{"compound": "gas-phase reaction Mo(iPr)F5 → MoF5 + iPr", "method": "a collision-limit estimate on ωB97M(2)//PBE0-D3(BJ)", "remark": "not checked against measurements", "log10 of an upper bound on the high-pressure rate constant in s⁻¹ (200 °C)": 7.8, "log10 of an upper bound on the high-pressure rate constant in s⁻¹ (300 °C)": 9.9, "log10 of an upper bound on the high-pressure rate constant in s⁻¹ (400 °C)": 11.4}
{"compound": "4H-silicon carbide", "space_group": "P63mc", "system": "nearest-neighbor N_i–N_i pair, 4H polytype, charge 0, C1 symmetry, local vibrational mode: the highest of 5 found about its light atoms, shared by the defect's N and N", "method": "RPBE at r2SCAN's lattice", "harmonic wavenumber [cm-1]": 1305}
{"compound": "monoclinic hafnium oxide", "system": "nearest-neighbor Sn_Hf–C_O pair, charge +4, at a 3-fold site of O, C1 symmetry, local vibrational mode: the highest of 3, mainly a stretch of O-C", "method": "RPBE at r2SCAN's lattice", "remark": "its lab check passed, but had no case like this", "harmonic wavenumber [cm-1]": 1480}
{"compound": "an O vacancy with added H near the interface of amorphous Al2O3 on bixbyite In2O3(001)", "system": "7.3 Å into the bixbyite In2O3 from interface 1", "method": "DFT (r2SCAN)", "remark": "one site in one model; the passivant doesn't stay bonded at the defect; its depth differs with its charge; not checked against measurements", "binding energy (positive if bound) relative to a free H atom (Fermi level at the VBM of bixbyite In2O3) [eV]": 4.22, "binding energy (positive if bound) relative to a free H atom (Fermi level at mid-gap of bixbyite In2O3) [eV]": 3.39}